diamond-cubic Ge [Fd-3m], B on Ge's site next to P on Ge's site, at the measured lattice, charge 0, C3v symmetry; RPBE; B–P bond length at the defect (64-site supercell, single k-point): 2.053 Å